Simulation summary

Q: What does r²SCAN ΔSCF on HSE06 geometries give for a Hf atom (bonded to 6 O at 2.07 to 2.53 Å and 1 Hf at 3.24 Å; 1.7 Å from the defect's centre; 1.4 Å into the monoclinic HfO2 from the interface) at an O vacancy (charge 0; 0.7 Å into the monoclinic HfO2 from the interface) in a stack of interface model of monoclinic HfO2(001) on a-SiO2 (remark: atoms' shifts narrowly missed their lab check; one small model of the interface; the frozen core made Hf's shifts 21% too large in test molecules)?
A: The core-level Hf 4f binding-energy shift (relative to the same atom without the defect) is -0.55 eV.